DFT results

the reactant complex of the gas-phase abstraction Ga(CH3)3 + CF3 → Ga(CH2)(CH3)2 + CHF3, doublet by ωB97X-D3(BJ) → ΔS with respect to the free reactants at 298 K and 1 bar -144.9 J/(mol K), Ga–C distance for the extra bond between the two reactants 2.65 Å, Mayer bond order (MBO) of the additional Ga–C bond linking the reactants 0.12, overall charge on the first reactant's atoms by Hirshfeld (stockholder) partitioning -0.13 e, fragment spin population of reactant 1 0.13
product complex of the gas-phase ligand exchange NiCl2 + Al(N(CH3)2)3 → Ni(N(CH3)2)Cl + Al(N(CH3)2)2Cl, triplet spin state by ωB97X-D3(BJ) (ωB97X-V for some structures) → ΔS with respect to the free reactants at 298 K and 1 bar -167.3 J/(mol K)
reactant complex of the gas-phase oxidative addition Ru(PhEt) + SiHCl3 → RuH(SiCl3)(PhEt), triplet; PhEt: ethylbenzene by ωB97X-D3(BJ) (ωB97X-V for some structures) → ΔS with respect to the free reactants at 298 K and 1 bar -152.1 J/(mol K)
WO$_2$Cl$_2$···HCOOH reactant complex on the gas-phase addition pathway to WO(HCOO)(OH)Cl$_2$, total electron spin 0 by ωB97X-D3(BJ) → ΔS with respect to the free reactants at 298 K and 1 bar -170.2 J/(mol K), overall charge on the first reactant's atoms by Hirshfeld (stockholder) partitioning -0.12 e